Simulation summary

[r2SCAN] interstitial H at the coincidence interface of Si-terminated CoSi2(111) with Si-terminated 3C-SiC(111), most stable site, one solute atom per 1.10 nm², matched at 9:13 surface cells, rotated by 13.9°, SiC strained by 1.5% and 1.5% (remark: an idealized interface, with no sites tried inside the SiC): shortest H–Si interatomic distance involving the solute = 1.45 Å, Bader charge of the H solute = -0.74 e, V_Voronoi of the H solute = 10.9 Å³